{"compound": "alpha-quartz SiO2", "space_group": "P3221", "system": "Y on Si's site, charge 0, spin 1/2, about C1 symmetry, nucleus: Y with 6 O at 2.02 to 2.88 Å, part of the defect, 2.59 Å from the atom with the most spin", "method": "r2SCAN on HSE06 geometries", "remark": "the isotropic part lacks core polarization", "isotropic HFCC of ⁸⁹Y [MHz]": 3.65, "anisotropic ⁸⁹Y hyperfine parameter b (A∥ = a + 2b) [MHz]": 0.05}
{"compound": "bilayer of α-In2Se3 (fourfold side down) on α-In2Se3 (fourfold side up) midway between AcBbA BaAcB and AcBbA CbBaC stacking", "system": "stacking written from the bottom layer up, anion sites capitalized", "method": "rev-vdW-DF2 in Quantum ESPRESSO on VASP's geometries", "remark": "not checked against measurements; sensitive to the choice of valence shells", "energy relative to AcBbA BaAcB stacking [meV per unit cell]": 14.19}
{"compound": "fluorinated m-HfO2(-111), F areal density 18.3 × 10¹⁴ cm⁻²", "system": "ligand transfer F* + AlCl(CH3)2 → Cl* + AlF(CH3)2, which hands Cl to a top Hf atom (originally bonded to 5 F and 3 O; already with 2 Cl in place of as many F; already 2.8 Å from its original site), cell area 1.31 nm²", "method": "ωB97M-V//r2SCAN+rVV10", "remark": "not checked against measurements; the starting surface has a lower form; the surface is metastable, as it has a lower form", "binding energy of the reactant on the surface before reaction (negative if bound) [eV]": -1.32, "E_rxn, isolated reactants to isolated products [eV]": -0.06, "reaction energy with products still adsorbed, relative to the separated reactants [eV]": -1.75, "desorption energy of the volatile product [eV]": 1.70}
{"compound": "Mo(NH3)Cl4* → Mo(NH3)Cl3* + Cl* on the Mo/N-terminated β-Mo2N(001) surface", "method": "RPBE//rev-vdW-DF2", "remark": "this method puts whole depositions too far uphill", "Δ_rE for separately adsorbed species [eV]": -0.06}